Computed values

| compound | space group | theory | remark | potential of zero charge (r2SCAN) [V] | Cdl (r2SCAN) [μF/cm²] |
|---|---|---|---|---|---|
| AuPd | R-3m | r²SCAN | on (01−12) | 0.68 | 13.8 |
| Pd₃Te₄ | R-3m | r²SCAN | on (0001) | 0.17 | 14.0 |